evGW0@PBEsol gives CdBaAsF (space group P4/nmm, no. 129) a calculated smallest direct gap of 1.632 eV.
AM05 gives BiSrBaSbO6 (space group F-43m, no. 216) a calculated smallest direct gap of 2.797 eV.
vdW-DF2 predicts that Al2SiO5 (space group Pnnm, no. 58) has a calculated smallest direct gap of 4.986 eV. Experimentally, it has a band gap of 9.2 eV (andalusite, 300 K, normal-incidence specular reflectance).
OFR2 gives SrO2 (space group I4/mmm) (-2% uniaxial strain along [100]) a calculated smallest direct gap of 2.863 eV.
DFT-PBEsol predicts that AlBN2 (space group P-4m2) (+1.5% biaxial strain in the (110) plane) has a calculated smallest direct gap of 2.975 eV.
DFT-r2SCAN predicts that ordered YGa2Sc0.5Al0.5N4 (space group Amm2, no. 38) (-1% axial strain in the [001] direction) has a calculated smallest direct gap of 2.228 eV.
DFT-HSE06 predicts that Cd3ZnS3Te (space group P3m1) has a calculated smallest direct gap of 0.648 eV.
r2SCANh gives Tl2Li2SiS6 (space group Cc, no. 9) a calculated smallest direct gap of 2.342 eV.